We ran HSE06 on r²SCAN geometries on an O atom (bonded to 2 In and 1 Ga; 3.92 Å from the defect) at interstitial H (charge -1; as H on metal; nearest metals In at 1.7 Å, In at 3.0 Å, Ga at 3.1 Å, Ga at 3.3 Å and Ga at 3.6 Å) in amorphous oxide with a metal composition of In:Ga:Zn = 2:3:1 (remark: such values missed their lab check; a learned potential made the glass; usually not the lowest form at this charge) and found that its ¹⁷O C_Q is 5.00 MHz.
When an O atom (bonded to 1 In and 2 Ga; 2.83 Å from the defect) at an O vacancy (charge +2; the missing O was bonded to 3 In and 1 Zn; nearest metals Zn at 2.1 Å, In at 2.3 Å, In at 2.4 Å, In at 2.6 Å and Ga at 3.8 Å) in amorphous oxide with a metal composition of In:Ga:Zn = 3:1:1 is calculated with HSE06 on r²SCAN geometries (remark: such values missed their lab check; a learned potential made the glass), the ¹⁷O C_Q is 3.64 MHz.
We ran HSE06 on r²SCAN geometries on an O atom (bonded to 1 Ga and 3 Zn at 1.83 to 2.39 Å) in amorphous oxide with a metal composition of In:Ga:Zn = 1:1:4 (quenched, defect-free, sample ID 5) (remark: such values missed their lab check; a learned potential made the glass; the sign means little, as η is near 1) and found that its ¹⁷O C_Q is -3.73 MHz.
When an O atom (bonded to 3 In and 1 Ga; 2.82 Å from the defect) at an O vacancy with one H 3.2 Å away (charge -1; as H on metal; the missing O was bonded to 2 In, 1 Ga and 1 Zn; the metals nearest to the vacant site are Ga at 1.5 Å, In at 1.9 Å, In at 2.1 Å, Ga at 3.7 Å and In at 3.8 Å) in amorphous oxide with a metal composition of In:Ga:Zn = 4:1:1 is calculated with r²SCAN (remark: such values missed their lab check; a learned potential made the glass; it may ionize in a larger cell; metals trap two of the electrons, and in HSE06 such forms are almost never as stable as charge +1; includes a lasting rearrangement of the glass), the ¹⁷O C_Q is -2.40 MHz and the ηQ is 0.28.
We ran r²SCAN on an O atom (bonded to 2 Ga and 1 Zn at 1.89 to 2.07 Å) in amorphous gallium-zinc oxide (1:2 Ga:Zn) (quenched, defect-free, sample ID 7) (remark: such values missed their lab check; a learned potential made the glass) and found that its ¹⁷O C_Q is 4.31 MHz and its ηQ is 0.70.
We ran r²SCAN on an O atom (bonded to 2 Ga and 1 Zn; 2.96 Å from the defect) at an O vacancy holding one H (charge +1; as H on metal; the missing O was bonded to 3 Ga; nearest metals Ga at 1.8 Å, Ga at 1.9 Å, Ga at 2.9 Å, Ga at 3.5 Å and Zn at 3.5 Å) in amorphous gallium-zinc oxide (2:1 Ga:Zn) (remark: such values missed their lab check; a learned potential made the glass) and found that its ¹⁷O C_Q is -4.82 MHz and its ηQ is 0.87.
When an O atom (bonded to 3 Ga; 2.80 Å from the defect) at an O vacancy holding one H (charge -1; as H on metal; the missing O was bonded to 1 In, 2 Ga and 1 Zn; nearest metals Ga at 1.7 Å, Zn at 2.1 Å, In at 2.3 Å, Ga at 2.6 Å and Ga at 3.4 Å) in amorphous oxide with a metal composition of In:Ga:Zn = 1:4:1 is calculated with LAK on r²SCAN geometries (remark: such values missed their lab check; a learned potential made the glass; metals trap two of the electrons, and in HSE06 such forms are almost never as stable as charge +1; includes a lasting rearrangement of the glass), the ¹⁷O C_Q is 5.88 MHz.
We ran LAK on r²SCAN geometries on an O atom (bonded to 3 In; 3.03 Å from the defect) at an O vacancy holding one H (charge +1; as H on metal; the missing O was bonded to 4 In; nearest metals In at 2.0 Å, In at 2.2 Å, In at 2.3 Å, In at 2.6 Å and In at 3.6 Å) in amorphous indium-gallium oxide (2:1 In:Ga) (remark: such values missed their lab check; a learned potential made the glass) and found that its ¹⁷O C_Q is 5.05 MHz.
When an O atom (bonded to 1 In and 2 Ga at 1.77 to 2.10 Å) in amorphous indium-gallium oxide (1:2 In:Ga) (quenched, defect-free, sample ID 5) is calculated with r²SCAN (remark: such values missed their lab check; a learned potential made the glass), the ¹⁷O C_Q is 4.26 MHz and the ηQ is 0.88.
We ran r²SCAN on an O atom (bonded to 1 In and 2 Ga; 3.24 Å from the defect) at an O vacancy (charge 0; the missing O was bonded to 1 In, 1 Ga and 1 Zn; nearest metals Ga at 1.6 Å, Zn at 1.8 Å, In at 2.5 Å, Zn at 3.2 Å and Ga at 3.3 Å) in amorphous In-Ga-Zn oxide (In:Ga:Zn = 1:2:1) (remark: such values missed their lab check; a learned potential made the glass) and found that its ¹⁷O C_Q is 6.14 MHz and its ηQ is 0.26.
When an O atom (bonded to 1 In and 2 Zn; 2.87 Å from the defect) at an O vacancy holding one H (charge -1; as H on metal; the missing O was bonded to 2 In and 2 Zn; nearest metals In at 1.9 Å, Zn at 2.1 Å, Zn at 2.1 Å, In at 2.2 Å and Zn at 3.5 Å) in amorphous indium-zinc oxide (1:2 In:Zn) is calculated with r²SCAN (remark: such values missed their lab check; a learned potential made the glass; it may ionize in a larger cell; metals trap two of the electrons, and in HSE06 such forms are almost never as stable as charge +1), the ¹⁷O C_Q is 4.53 MHz and the ηQ is 0.50.
We ran LAK on r²SCAN geometries on an O atom (bonded to 4 In; 2.63 Å from the defect) at interstitial H (charge -1; as a hydroxyl; nearest metals In at 2.5 Å, In at 2.6 Å, In at 2.8 Å, In at 2.9 Å and In at 3.3 Å) in amorphous In2O3 (remark: such values missed their lab check; a learned potential made the glass; it may ionize in a larger cell; metals trap two of the electrons, and in HSE06 such forms are almost never as stable as charge +1) and found that its ¹⁷O C_Q is 3.87 MHz.
We ran HSE06 on r²SCAN geometries on an O atom (bonded to 1 In and 3 Zn; 3.13 Å from the defect) at an O vacancy holding two H (charge +2; as one H on metal and a hydroxyl; the missing O was bonded to 2 In and 1 Zn; nearest metals Zn at 1.9 Å, In at 2.3 Å, In at 2.5 Å, Zn at 2.7 Å and In at 3.4 Å) in amorphous indium-zinc oxide (5:1 In:Zn) (remark: such values missed their lab check; a learned potential made the glass) and found that its ¹⁷O C_Q is -0.41 MHz.
We ran HSE06 on r²SCAN geometries on an O atom (bonded to 1 Ga and 3 Zn; 3.23 Å from the defect) at an O vacancy holding two H (charge +2; as one H on metal and a hydroxyl; the missing O was bonded to 4 Zn; nearest metals Zn at 1.9 Å, Zn at 2.0 Å, Zn at 2.4 Å, Zn at 2.7 Å and Zn at 3.5 Å) in amorphous gallium-zinc oxide (1:5 Ga:Zn) (remark: such values missed their lab check; a learned potential made the glass) and found that its ¹⁷O C_Q is 1.65 MHz.
When an O atom (bonded to 2 Ga and 1 Zn at 1.81 to 1.92 Å) in amorphous gallium-zinc oxide (5:1 Ga:Zn) (quenched, defect-free, sample ID 7) is calculated with r²SCAN (remark: such values missed their lab check; a learned potential made the glass), the ¹⁷O C_Q is 6.84 MHz and the ηQ is 0.32.
We ran HSE06 on r²SCAN geometries on an O atom (bonded to 3 Ga at 1.86 to 2.32 Å) in amorphous indium-gallium oxide (1:5 In:Ga) (quenched, defect-free, sample ID 5) (remark: such values missed their lab check; a learned potential made the glass; the sign means little, as η is near 1) and found that its ¹⁷O C_Q is 5.07 MHz.
We ran HSE06 on r²SCAN geometries on an O atom (bonded to 3 In and 1 Zn at 1.89 to 2.23 Å) in amorphous In-Zn oxide (In:Zn = 1:1) (defect-free, quenched sample 5) (remark: such values missed their lab check; a learned potential made the glass) and found that its ¹⁷O C_Q is -2.29 MHz.
We ran HSE06 on r²SCAN geometries on an O atom (bonded to 2 Ga and 1 Zn; 3.12 Å from the defect) at an O vacancy holding one H (charge +1; as H on metal; the missing O was bonded to 2 Ga and 1 Zn; nearest metals Ga at 1.8 Å, Zn at 2.0 Å, Ga at 3.1 Å, Ga at 3.5 Å and Zn at 3.6 Å) in amorphous Ga-Zn oxide (Ga:Zn = 1:1) (remark: such values missed their lab check; a learned potential made the glass) and found that its ¹⁷O C_Q is 6.69 MHz.
When an O atom (bonded to 3 In and 1 Zn; 2.99 Å from the defect) at interstitial H (charge -1; as H on metal; nearest metals In at 1.9 Å, In at 2.0 Å, Zn at 2.3 Å, Zn at 2.8 Å and In at 3.2 Å) in amorphous oxide with a metal composition of In:Ga:Zn = 3:1:2 is calculated with LAK on r²SCAN geometries (remark: such values missed their lab check; a learned potential made the glass; usually not the lowest form at this charge), the ¹⁷O C_Q is -1.53 MHz.
We ran LAK on r²SCAN geometries on an O atom (bonded to 1 In, 1 Ga and 2 Zn; 2.65 Å from the defect) at an O vacancy with one H 3.1 Å away (charge -1; as H on metal; the missing O was bonded to 1 In, 1 Ga and 2 Zn; the metals nearest to the vacant site are In at 1.7 Å, In at 2.1 Å, Zn at 2.2 Å, Ga at 2.7 Å and Zn at 3.2 Å) in amorphous oxide with a metal composition of In:Ga:Zn = 1:1:2 (remark: such values missed their lab check; a learned potential made the glass; metals trap two of the electrons, and in HSE06 such forms are almost never as stable as charge +1; includes a lasting rearrangement of the glass) and found that its ¹⁷O C_Q is 3.04 MHz.
We ran r²SCAN on an O atom (bonded to 2 In and 1 Ga; 2.89 Å from the defect) at an O vacancy holding one H (charge -1; as H on metal; the missing O was bonded to 2 In and 1 Ga; nearest metals Ga at 1.9 Å, In at 2.3 Å, In at 2.3 Å, In at 3.3 Å and In at 3.5 Å) in amorphous oxide with a metal composition of In:Ga:Zn = 3:2:1 (remark: such values missed their lab check; a learned potential made the glass; it may ionize in a larger cell; metals trap two of the electrons, and in HSE06 such forms are almost never as stable as charge +1) and found that its ¹⁷O C_Q is 4.95 MHz and its ηQ is 0.70.
When an O atom (bonded to 2 In and 1 Ga; 2.62 Å from the defect) at interstitial H (charge -1; as a hydroxyl; nearest metals Ga at 2.3 Å, In at 2.4 Å, Ga at 2.6 Å, In at 2.6 Å and In at 3.4 Å) in amorphous In-Ga oxide (In:Ga = 3:1) is calculated with r²SCAN (remark: such values missed their lab check; a learned potential made the glass; it may ionize in a larger cell; metals trap two of the electrons, and in HSE06 such forms are almost never as stable as charge +1), the ¹⁷O C_Q is 3.80 MHz and the ηQ is 0.43.
We ran r²SCAN on an O atom (bonded to 1 In and 3 Zn; 3.56 Å from the defect) at interstitial H (charge -1; as H on metal; nearest metals Zn at 1.7 Å, In at 1.9 Å, Zn at 2.8 Å, Zn at 3.0 Å and Zn at 3.4 Å) in amorphous indium-zinc oxide (2:1 In:Zn) (remark: such values missed their lab check; a learned potential made the glass; usually not the lowest form at this charge; includes a lasting rearrangement of the glass) and found that its ¹⁷O C_Q is 3.25 MHz and its ηQ is 0.15.
We ran LAK on r²SCAN geometries on an O atom (bonded to 2 In and 1 Ga; 3.96 Å from the defect) at an O vacancy (charge 0; the missing O was bonded to 3 Ga; nearest metals Ga at 1.4 Å, Ga at 1.9 Å, Ga at 2.3 Å, In at 3.4 Å and Ga at 3.7 Å) in amorphous indium-gallium oxide (1:1 In:Ga) (remark: such values missed their lab check; a learned potential made the glass) and found that its ¹⁷O C_Q is 5.84 MHz.
We ran HSE06 on r²SCAN geometries on an O atom (bonded to 1 In, 1 Ga and 1 Zn; 2.49 Å from the defect) at an O vacancy with one H 2.1 Å away (charge -1; as H on metal; the missing O was bonded to 2 In and 1 Ga; the metals nearest to the vacant site are Ga at 1.5 Å, In at 1.7 Å, In at 2.3 Å, Ga at 3.8 Å and In at 3.9 Å) in amorphous oxide with a metal composition of In:Ga:Zn = 2:1:1 (remark: such values missed their lab check; a learned potential made the glass; metals trap two of the electrons, and in HSE06 such forms are almost never as stable as charge +1) and found that its ¹⁷O C_Q is 6.13 MHz.
When an O atom (bonded to 3 Ga; 2.86 Å from the defect) at an O vacancy (charge 0; the missing O was bonded to 3 Ga; nearest metals Ga at 1.6 Å, Ga at 1.7 Å, Ga at 1.8 Å, Ga at 3.2 Å and Ga at 3.4 Å) in glassy Ga2O3 is calculated with LAK on r²SCAN geometries (remark: such values missed their lab check; a learned potential made the glass), the ¹⁷O C_Q is 3.99 MHz.
When an O atom (bonded to 1 In, 1 Ga and 2 Zn; to 1 In, 1 Ga and 1 Zn without the defect; 2.96 Å from the defect) at an O vacancy (charge +2; the missing O was bonded to 1 In and 3 Zn; nearest metals Zn at 2.0 Å, Zn at 2.0 Å, In at 2.4 Å, Zn at 2.5 Å and Zn at 2.9 Å) in amorphous oxide with a metal composition of In:Ga:Zn = 1:3:6 is calculated with r²SCAN (remark: such values missed their lab check; a learned potential made the glass; the sign means little, as η is near 1), the ¹⁷O C_Q is -3.31 MHz and the ηQ is 0.96.
We ran HSE06 on r²SCAN geometries on an O atom (bonded to 2 In, 1 Ga and 1 Zn; to 1 In, 1 Ga and 1 Zn without the defect; 2.88 Å from the defect) at interstitial H (charge -1; as a hydroxyl; nearest metals Zn at 2.5 Å, Zn at 2.6 Å, Zn at 2.6 Å, Ga at 2.7 Å and In at 2.7 Å) in amorphous In-Ga-Zn oxide (In:Ga:Zn = 2:1:3) (remark: such values missed their lab check; a learned potential made the glass; it may ionize in a larger cell; metals trap two of the electrons, and in HSE06 such forms are almost never as stable as charge +1) and found that its ¹⁷O C_Q is -4.19 MHz.
When an O atom (bonded to 3 In and 1 Zn; 3.17 Å from the defect) at an O vacancy (charge +2; the missing O was bonded to 2 In and 1 Zn; nearest metals In at 2.2 Å, In at 2.3 Å, Zn at 2.5 Å, Zn at 2.9 Å and Ga at 3.5 Å) in amorphous oxide with a metal composition of In:Ga:Zn = 2:1:2 is calculated with HSE06 on r²SCAN geometries (remark: such values missed their lab check; a learned potential made the glass), the ¹⁷O C_Q is 2.54 MHz.
We ran LAK on r²SCAN geometries on an O atom (bonded to 3 In and 1 Zn; 3.26 Å from the defect) at an O vacancy holding one H (charge +1; as H on metal; the missing O was bonded to 1 In and 3 Zn; nearest metals In at 2.0 Å, Zn at 2.1 Å, Zn at 2.3 Å, Zn at 3.1 Å and Zn at 3.2 Å) in amorphous indium-zinc oxide (1:5 In:Zn) (remark: such values missed their lab check; a learned potential made the glass) and found that its ¹⁷O C_Q is 1.97 MHz.
When an O atom (bonded to 3 In and 2 Zn at 1.96 to 2.37 Å) in amorphous indium-zinc oxide (1:3 In:Zn) (quenched, defect-free, sample ID 5) is calculated with r²SCAN (remark: such values missed their lab check; a learned potential made the glass; the sign means little, as η is near 1), the ¹⁷O C_Q is -2.77 MHz and the ηQ is 0.94.